Computed values

With r2SCAN meta-GGA, we obtain for KRuRhAs2 in I-4m2 an average QTAIM atomic volume of K of 21.0 Å3, an average QTAIM atomic volume of Ru of 18.7 Å3, an average QTAIM atomic volume of Rh of 18.9 Å3 and an average QTAIM atomic volume of As of 25.0 Å3. With r2SCAN meta-GGA, we obtain for hexagonal NSn3Zr5 in P63/mcm a R at λ = 450 nm of 47 %, a R at λ = 550 nm of 47 %, a R at λ = 633 nm of 48 % and a R at λ = 650 nm of 49 %.